## intermetallic CrMoPd8 in P4/m
r2SCAN meta-GGA results
remark: not the ground state; without LO-TO splitting
highest optical phonon frequency at Γ: 215 cm⁻¹

## Hg2Zn5S6Se in Imm2
evGW0@PBEsol results
calculated minimum direct band gap: 1.234 eV

## B7NP6 in I-4m2
HSE06 hybrid DFT results
formation energy from the elements: -0.4 eV/atom

## indium antimonide (InSb) in P4/nmm
DFT-LDA results
calculated E_gap: 0.0 eV
expt.: InSb (sphalerite, F-43m): band gap 0.18 eV (at Γ)